Computed values

- first activated complex formed when an aqueous HF<sub>2</sub>⁻ ion breaks the gallium–oxygen bond of the Ga<sub>2</sub>O<sub>3</sub> model compound GaCl<sub>2</sub>(H<sub>2</sub>O)-OGa(OH)<sub>2</sub>(H<sub>2</sub>O), 3 further explicit waters, etchant at 1 mol/L, a path on which the metal first binds the new group; at this point: Ga-F forms: ωB97M-V/SMD//B3LYP-D4 Wiberg bond order (WBO) of the gallium–oxygen bond to the leaving group 0.53, charge of the central Ga in Knizia's intrinsic atomic orbital scheme 1.05 e, IAO partial charge of the leaving oxygen atom -0.83 e, WBI of the forming Ga–F bond 0.15